Computed values

1. HgCs2S2 in No. 139: HSE06 HSE06 band gap 3.05 eV
2. MnGe(BO3)2 in R-3: HSE06 HSE06 band gap 5.08 eV
3. Mn2GdNa3O6 in No. 2: HSE06 HSE06 band gap 3.68 eV
4. CoCsS2 in No. 71: HSE06 HSE06 band gap 1.12 eV
5. BaCrF4 in R-3: HSE06 HSE06 band gap 3.75 eV
6. FeOsO4 in P2/c: HSE06 HSE06 band gap 1.20 eV
7. ZnNi2TiSb2 in No. 160: HSE06 HSE06 band gap 0.09 eV
8. VSiF6 in No. 163: HSE06 HSE06 band gap 5.25 eV
9. MnKO2 in No. 26: HSE06 HSE06 band gap 3.79 eV